| Compound | Space group | Theory | Result |
|---|---|---|---|
| Co₂Pd₂Pt | Immm | DFT (r2SCAN) | plasma frequency 5.71 eV; rms Fermi velocity 5.11 ×10⁵ m/s; resistivity times mean free path 9.53 ×10⁻¹⁶ Ω m²; lowest plasma frequency 4.98 eV; highest plasma frequency 6.75 eV; resistivity times mean free path along best axis 6.65 ×10⁻¹⁶ Ω m² |
| Sr3LaAu4 | Im-3m | DFT (r2SCAN) | plasma frequency 5.46 eV; rms Fermi velocity 6.59 ×10⁵ m/s; resistivity times mean free path 11.3 ×10⁻¹⁶ Ω m² |
| SbTe₃ | P4/mmm | r2SCAN+rVV10 | plasma frequency 9.55 eV; rms Fermi velocity 13.8 ×10⁵ m/s; resistivity times mean free path 7.74 ×10⁻¹⁶ Ω m²; lowest plasma frequency 9.38 eV; highest plasma frequency 9.64 eV; resistivity times mean free path along best axis 7.56 ×10⁻¹⁶ Ω m² |
| Ti₂Mn₄Zn₃C₃ | C2/c | DFT (r2SCAN) | plasma frequency 1.17 eV; rms Fermi velocity 1.43 ×10⁵ m/s; resistivity times mean free path 64.3 ×10⁻¹⁶ Ω m²; lowest plasma frequency 0.89 eV; highest plasma frequency 1.38 eV; resistivity times mean free path along best axis 46.1 ×10⁻¹⁶ Ω m² |